First-principles data

formula & space group & system & method & energy relative to the unstrained structure [meV per atom] & average of the two in-plane principal stresses (tension taken as positive) [GPa] \\
\hline
ordered Cd$_{0.625}$Hg$_{0.375}$Te & Pm, no. 6 & biaxially strained by +1.5% in the (010) plane & PET-OMAD-S (machine-learned potential) & 2.775 & 0.874 \\